Computed values

We ran r2SCAN on Si: the Si(001) surface with 1 Ge, 1 O, 1 Si and 3 H added, structure 0f98ff and found that its E_rel (start = 0) is -0.40 eV.